G0W0@ωB97X-D3(BJ)//ωB97X-D3(BJ) gives gaseous ZnCl2(OMe2) (name: dichloro(dimethyl ether)zinc) (remark: not checked against measurements) a binding energy of occupied level 8, counted from the highest, with levels of like energy grouped of 14.9 eV, a binding energy of occupied level 9, counted from the highest, with levels of like energy grouped of 15.5 eV, a binding energy of occupied level 10, counted from the highest, with levels of like energy grouped of 17.3 eV, a binding energy of occupied level 11, counted from the highest, with levels of like energy grouped of 17.3 eV, a binding energy of occupied level 12, counted from the highest, with levels of like energy grouped of 17.5 eV and a binding energy of occupied level 13, counted from the highest, with levels of like energy grouped of 17.7 eV. G0W0@ωB97X-D3(BJ)//ωB97X-D3(BJ) gives gaseous SiMe3F (name: fluorotrimethylsilane) (remark: not checked against measurements) a binding energy of occupied level 8, counted from the highest, with levels of like energy grouped of 22.4 eV, a binding energy of occupied level 9, counted from the highest, with levels of like energy grouped of 23.3 eV and a binding energy of occupied level 10, counted from the highest, with levels of like energy grouped of 36.4 eV. G0W0@ωB97X-D3(BJ)//ωB97X-D3(BJ) predicts that gaseous Si(OH)2 (name: dihydroxosilicon) (remark: not checked against measurements) has a binding energy of occupied level 8, counted from the highest, with levels of like energy grouped of 31.7 eV. G0W0@ωB97X-D3(BJ)//ωB97X-D3(BJ) gives gaseous AlMe2(SiMe3) (name: dimethyl(trimethylsilyl)aluminium) (remark: not checked against measurements) a binding energy of occupied level 8, counted from the highest, with levels of like energy grouped of 14.5 eV, a binding energy of occupied level 9, counted from the highest, with levels of like energy grouped of 15.5 eV, a binding energy of occupied level 10, counted from the highest, with levels of like energy grouped of 21.8 eV and a binding energy of occupied level 11, counted from the highest, with levels of like energy grouped of 22.7 eV. G0W0@ωB97X-D3(BJ)//ωB97X-D3(BJ) gives gaseous SnH2Et2 (name: diethyldihydridotin) (remark: not checked against measurements) a binding energy of occupied level 8, counted from the highest, with levels of like energy grouped of 16.2 eV, a binding energy of occupied level 9, counted from the highest, with levels of like energy grouped of 20.2 eV and a binding energy of occupied level 10, counted from the highest, with levels of like energy grouped of 24.0 eV. G0W0@ωB97X-D3(BJ)//ωB97X-D3(BJ) predicts that gaseous GaCl2(OH) (name: dichloro(hydroxo)gallium) (remark: not checked against measurements) has a binding energy of occupied level 8, counted from the highest, with levels of like energy grouped of 17.7 eV, a binding energy of occupied level 9, counted from the highest, with levels of like energy grouped of 25.1 eV, a binding energy of occupied level 10, counted from the highest, with levels of like energy grouped of 25.5 eV, a binding energy of occupied level 11, counted from the highest, with levels of like energy grouped of 28.1 eV, a binding energy of occupied level 12, counted from the highest, with levels of like energy grouped of 28.1 eV and a binding energy of occupied level 13, counted from the highest, with levels of like energy grouped of 31.5 eV.